Computed values

WTaS₄ (Pmmn), two-dimensional (2D) nanosheet, layer number N = 1
functional: rev-vdW-DF2
near-Fermi-level density of states (DOS, window half-width ≈ 0.2 eV): 0.399 states/eV per atom

(100) CuCeOTe surface (P4/nmm), 6.0 Å thin film
functional: PBEsol+SOC
near-Fermi-level density of states (DOS, window half-width ≈ 0.2 eV): 1.845 states/eV per atom
largest local spin magnetic moment μ_spin: 0.855 μ_B
magnitude of the largest atomic orbital magnetic moment: 1.122 μ_B